* Pt (space group Fm-3m), Fe on Pt's site at the top of the slip by 1/6[11-2] on (111): r2SCAN meta-GGA (remark: this method probably overstates the magnetism) magnetic moment of Fe at the site nearest the fault plane 3.52 μ_B, μ(Fe) far from the fault 3.51 μ_B